compound, case, theory, remark, ¹⁷O quadrupolar coupling constant C_Q [MHz]
a-GaZnO (Ga:Zn = 1:1), "O atom (bonded to 1 Ga and 3 Zn; 3.43 Å from the defect) at interstitial H (charge -1; as H on metal; nearest metals Zn at 1.7 Å, Zn at 1.8 Å, Ga at 3.0 Å, Ga at 3.1 Å and Ga at 3.1 Å)", HSE06 on r2SCAN geometries, "such values missed their lab check; a learned potential made the glass; usually not the lowest form at this charge; the sign means little, as η is near 1", -4.21